Simulation summary

DFT (r2SCAN) gives a (110)-oriented Ag$_{2}$GeSbS$_{4}$ surface [Pmn2$_{1}$] (10.3 Å slab) an electron affinity of 3.45 eV.
revTPSS predicts that a cadmium dopant on a palladium site in palladium ditelluride [P$\bar{3}$m1] (doped with 16.7% cadmium) has a density of states within about 0.4 eV of the Fermi level of 0.478 states/eV per atom.
PBE0 predicts that a neutral sulfur antisite on the lead site (site 1 of 2) in Pb$_{3}$SnS$_{4}$ [Amm2] (periodic cell with 24 atoms) has a net spin moment of the cell of 2 μB and a largest spin moment on one atom of 0.678 μB.
vdW-DF2 predicts that Ba$_{3}$CaLa$_{2}$N$_{4}$ [Pm] has a volume of 27.7 Å³ per atom.
DFT (PBEsol) predicts that Co substituting for Fe in Hf2FeIn [P4/mmm] (25% Co) has a lattice constant a of 3.021 Å, a lattice constant c of 7.923 Å, a mean distance from the doped site to its 8 nearest neighbours of 2.679 Å and a change in volume per atom of 0.176 %.
DFT (LDA) gives a (10$\bar{1}$0)-oriented UCuGa surface [P6$_{3}$/mmc] (11.9 Å slab) a work function of 4.81 eV.
WC gives a boron dopant on a carbon site in Sc$_{3}$InC [R$\bar{3}$m] (1 out of 7) a density of states within about 0.4 eV of the Fermi level of 0.576 states/eV per atom.
vdW-DF2 gives the (100) surface of Ta2SnSe4 [Imm2] (3.4 Å film) a work function of 4.68 eV.